Simulation summary

With LDA, we obtain for PdFeOSe (Pm, No. 6) a density of 8.331 g/cm³, a mean distance to the nearest neighbour of 2.020 Å, a lattice constant a of 5.032 Å, a lattice constant b of 2.980 Å, a lattice constant c of 7.038 Å and a β of the conventional cell of 103.7 °. Calculations on MnAuKS$_{2}$ (I-4m2, No. 119) with PBEsol (remark: not the ground state) yield a density of 5.465 g/cm³, a mean distance to the nearest neighbour of 2.690 Å, a lattice constant a of 4.027 Å, a lattice constant c of 13.31 Å and a mean distance from the Au site to its 4 nearest neighbours of 2.518 Å. Calculations on ordered Cs$_{0.5}$Rb$_{0.5}$ (P4/mmm, No. 123) (under biaxial strain of -1.2% in the (001) plane) with PBE yield a density of 1.795 g/cm³, a mean distance to the nearest neighbour of 5.105 Å and a shortest distance from Cs to its first shell of neighbours of 5.105 Å. With r2SCAN, we obtain for HfMoN2 (P-6m2) a density of 11.68 g/cm³, a mean distance to the nearest neighbour of 2.194 Å, a lattice constant a of 2.984 Å, a lattice constant c of 5.576 Å and a mean distance from the Mo site to its 6 nearest neighbours of 2.171 Å. With PBE, we obtain for Zn$_{2}$CdHgO$_{4}$ (P3m1, No. 156) a density of 7.092 g/cm³, a mean distance to the nearest neighbour of 2.053 Å, a lattice constant a of 3.429 Å, a lattice constant c of 11.67 Å and a mean distance from the Hg site to its 4 nearest neighbours of 2.278 Å. Calculations on TlBiTe2 (R-3m) with r2SCAN yield a density of 7.779 g/cm³, a mean distance to the nearest neighbour of 3.234 Å, a lattice constant a of 4.555 Å, a lattice constant c of 23.83 Å and a mean distance from the Te site to its 6 nearest neighbours of 3.300 Å. Experiment gives it a density of 8.06 g/cm³ (rhombohedral, experimental density) and a = 4.526, c = 23.116 Å (CsCl2I type). Calculations on CoPtFe$_{2}$ (Pmmm, No. 47) with PBEsol yield a density of 12.38 g/cm³, a mean distance to the nearest neighbour of 2.507 Å, a lattice constant a of 2.632 Å, a lattice constant b of 3.553 Å, a lattice constant c of 5.244 Å and a mean distance from the Co site to its 12 nearest neighbours of 2.559 Å. With PBE, we obtain for AlSc3O6 (R3) a density of 3.899 g/cm³, a mean distance to the nearest neighbour of 1.986 Å, a lattice constant a of 5.224 Å, a lattice constant c of 13.94 Å and a mean distance from the Al site to its 6 nearest neighbours of 1.961 Å. With LDA, we obtain for SnF$_{2}$ (Fm-3m, No. 225) a density of 5.565 g/cm³, a mean distance to the nearest neighbour of 2.476 Å, a lattice constant a of 5.719 Å and a mean distance from the Sn site to its 8 nearest neighbours of 2.476 Å. When SnF2 (monoclinic, C2/c) is measured, the density is 4.87 g/cm³ (single crystal). Calculations on TiAl$_{2}$SrO$_{6}$ (P4/mmm, No. 123) with PBEsol yield a density of 4.847 g/cm³, a mean distance to the nearest neighbour of 1.959 Å, a lattice constant a of 3.659 Å, a lattice constant c of 7.305 Å and a mean distance from the Ti site to its 12 nearest neighbours of 2.470 Å. With PBE, we obtain for ordered Sc$_{0.25}$Al$_{0.75}$N (Cm, No. 8) (46% unlike-species pairs, Cm ordering) a density of 3.264 g/cm³, a mean distance to the nearest neighbour of 1.929 Å, a lattice constant a of 10.14 Å, a lattice constant b of 6.491 Å, a lattice constant c of 7.570 Å and a β of the conventional cell of 132.0 °. Calculations on antiperovskite SnCo$_{3}$C (Pm-3m, No. 221) (under biaxial strain of +1.2% in the (001) plane) with PBE yield a density of 8.864 g/cm³, a mean distance to the nearest neighbour of 2.084 Å, a shortest distance from Co to its first shell of neighbours of 1.905 Å, a longest distance from Co to its first shell of neighbours of 1.944 Å and a strain normal to the (001) plane of -0.858 %. Calculations on RbMgHBr2 (Pmmm) with PBEsol yield a density of 3.754 g/cm³, a mean distance to the nearest neighbour of 2.557 Å, a lattice constant a of 3.857 Å, a lattice constant b of 4.017 Å, a lattice constant c of 7.726 Å and a mean distance from the Rb site to its 8 nearest neighbours of 3.413 Å. With PBEsol, we obtain for CaTi2S4 (C2/m) a density of 3.215 g/cm³, a mean distance to the nearest neighbour of 2.479 Å, a lattice constant a of 14.49 Å, a lattice constant b of 3.478 Å, a lattice constant c of 5.842 Å and a β of the conventional cell of 112.1 °. Calculations on W$_{3}$SO$_{12}$ (Pmmm, No. 47) with PBE yield a density of 6.338 g/cm³, a mean distance to the nearest neighbour of 1.800 Å, a lattice constant a of 3.777 Å, a lattice constant b of 5.179 Å, a lattice constant c of 10.39 Å and a mean distance from the S site to its 6 nearest neighbours of 1.705 Å. With r2SCAN, we obtain for cubic TiPbO$_{3}$ a density of 8.259 g/cm³, a mean distance to the nearest neighbour of 2.131 Å, a lattice constant a of 3.935 Å and a mean distance from the Ti site to its 6 nearest neighbours of 1.968 Å. Experimentally, it has a = 3.97 Å (cubic). Experimentally, TiPbO3 (macedonite, tetragonal, P4mm) has a density of 7.82 g/cm³ (natural mineral). Calculations on ZrNbO4 (P-4m2) with PBEsol yield a density of 6.430 g/cm³, a mean distance to the nearest neighbour of 2.058 Å, a lattice constant a of 3.559 Å, a lattice constant c of 5.060 Å and a mean distance from the Nb site to its 4 nearest neighbours of 2.042 Å. With rVV10, we obtain for galena (PbS) a density of 7.248 g/cm³, a mean distance to the nearest neighbour of 3.015 Å, a lattice constant a of 6.030 Å and a mean distance from the Pb site to its 3 nearest neighbours of 3.015 Å. Measurements on it find a density of 7.58 g/cm³ (galena, specific gravity) and a = 5.936 Å (galena). With PBE, we obtain for SiPb (I-4m2, No. 119) a density of 7.961 g/cm³, a mean distance to the nearest neighbour of 2.900 Å, a lattice constant a of 5.583 Å, a lattice constant c of 3.149 Å and a mean distance from the Pb site to its 6 nearest neighbours of 2.983 Å. Calculations on WTi (Pm-3m, No. 221) with r2SCAN yield a density of 12.09 g/cm³, a mean distance to the nearest neighbour of 2.744 Å, a lattice constant a of 3.169 Å and a shortest distance from W to another atom of 2.744 Å. Calculations on TiCoPr$_{2}$O$_{6}$ (Fm-3m, No. 225) with PBEsol yield a density of 7.341 g/cm³, a mean distance to the nearest neighbour of 2.045 Å, a lattice constant a of 7.597 Å and a mean distance from the Pr site to its 12 nearest neighbours of 2.686 Å. With PBEsol, we obtain for Mo$_{2}$NbN$_{3}$ (P-3m1, No. 164) a density of 8.997 g/cm³, a mean distance to the nearest neighbour of 2.171 Å, a lattice constant a of 2.856 Å, a lattice constant c of 17.08 Å and a mean distance from the Nb site to its 6 nearest neighbours of 2.203 Å. With PBE+D3(BJ), we obtain for MoNbTi$_{2}$S$_{8}$ (P3m1, No. 156) a density of 4.137 g/cm³, a mean distance to the nearest neighbour of 2.427 Å, a lattice constant a of 3.261 Å, a lattice constant c of 23.58 Å and a mean distance from the Nb site to its 6 nearest neighbours of 2.456 Å. Calculations on GaB$_{5}$N$_{3}$Sb$_{3}$ (C2, No. 5) with PBE+D3(BJ) yield a density of 4.029 g/cm³, a mean distance to the nearest neighbour of 1.701 Å, a lattice constant a of 8.862 Å, a lattice constant b of 5.068 Å, a lattice constant c of 9.898 Å and a β of the conventional cell of 100.1 °.